- gas-phase Rh(CO)2(NO) fragmentation yielding Rh(CO)2 and NO: r2SCAN-D4//ωB97X-D3(BJ) (remark: not checked against measurements) bond dissociation energy at 0 K 2.32 eV